- Sb2SeTe2, arsenic substituting for selenium in a sheet, under +1.2% of biaxial strain in its plane, 1 in 7: GGA-PBE unit cell dimension a 4.283 Å, thickness d from the bottommost to the topmost atom 7.023 Å, ⟨d⟩ from the doped site to its 6 NNs 2.978 Å, relative change in area per atom 0.000 %
- Ga3AlN2P2 (P3m1, no. 156), sulfur substituting for nitrogen (next to 3 Al and 1 Ga), 1 in 8: GGA-PBEsol unit cell dimension a 3.548 Å, c lattice constant 11.69 Å, ⟨d⟩ from the doped site to its 4 NNs 2.417 Å, change in average atomic volume 4.306 %
- TaNb3N4 (P-6m2, no. 187): GGA-PBE computed energy band gap 0.00 eV
- columbium carbide (NbC) (P63/mmc, no. 194), (11-20) slab, 4.7 Å film: MEAM (force field) surface energy per unit area 2.71 J/m^2; vs observed: NbC (Fm-3m): mean surface energy = 2.35 J/m²
- Au6AsPS6 (R3, no. 146): PBE+D3 (remark: doubtful: it includes the strain energy of another functional's geometry) alloy formation enthalpy from the R3c parent compounds Au3AsS3 and Au3PS3 1.538 meV atom⁻¹
- RuIr (P-6m2), (11-20) surface, 6.8 Å film: GGA-PBEsol (remark: doubtful: it includes the strain energy of another functional's geometry) surface energy per unit area 3.75 J/m^2
- α-quartz-type gallium(III) arsenate: LDA conduction-band effective mass 0.42 m_0
- Ge3Si (P3m1), (11-20) surface, 9.9 Å film, hydrogen-capped: GGA-PBEsol computed lowest direct bandgap 1.333 eV
- Ni2SbTe2 (P63/mmc), (11-20) surface, 3.9 Å film: GGA-PBE density of states within about 0.4 eV of the Fermi energy 0.599 states/eV per atom
- GaBO2S (010) (Ima2, no. 46), 13.5 Å film: GGA-PBEsol computed energy band gap 1.18 eV
- antiperovskite rubidium auride oxide: MACE-MPA-0 (machine-learned potential) largest normal-mode wavenumber at the simulation cell's Brillouin-zone center 149.3 1/cm
- InAlO3 (R32, no. 155), neutral vacancy on the indium sublattice, 40-atom cell, from the pure elements: MACE-MPA-0 (machine-learned potential) defect formation enthalpy ΔHf 6.35 eV
- ZnInAlO4 (Imma, no. 74), neutral vacancy on the indium sublattice, 28-atom cell: GGA-PBEsol mean outward relaxation of the nearest neighbours around the defect 0.060 Å, greatest distance moved by any host atom 0.095 Å
- TiWS2Se2, atomically thin sheet: optB86b-vdW computed energy band gap 0.00 eV
- indium(II) telluride (InTe) (P-6m2, no. 187), atomically thin sheet, 2 layers: PBE+D3(BJ) ionization potential (IP) 5.04 eV
- Cd4SeS3 (P-43m, no. 215): GGA-PBEsol hole effective mass (harmonic mean over directions) 0.225 m_0, G_VRH 16.84 GPa, modulus of elasticity (Hill average) 46.13 GPa, alloy formation enthalpy from the F-43m parent compounds CdSe and CdS 4.478 meV atom⁻¹, νH 0.369, longitudinal wave velocity of the polycrystalline aggregate 4.010 km s⁻¹